DFT results

Sn3GeSe4 (R3m, No. 160) was studied in PET-OMat-S (machine-learned potential), where its elastic tensor component C44 equals 28.65 GPa, its Γ-point frequency of the computational cell's topmost phonon branch equals 158.7 cm^-1, its ν (Hill average) equals 0.296, its polycrystalline P-wave velocity equals 3.195 km/s, its polycrystalline shear wave velocity equals 1.719 km/s and its Debye temperature from elastic constants equals 189.4 K.
Within AM05, a (010)-oriented surface of Al4GaSb5 (Imm2, No. 44) (d_slab = 10.9 Å) (remark: doubtful: it includes the strain energy of another functional's geometry) is found to have a surface formation energy of 0.61 J/m^2.
ZrTe2 (P-3m1, No. 164) was studied in PBE+D3(BJ), where its N(E) within ~0.2 eV of E_F equals 0.337 states/eV per atom and its mean carrier speed at the Fermi energy equals 5.361 10⁵ m/s.
A neutral V_{Se} center in WSnS2TeSe (P3m1, No. 156) (relative to the pure elements, supercell of 24 atoms) was studied in rVV10, where its defect formation energy equals 0.13 eV.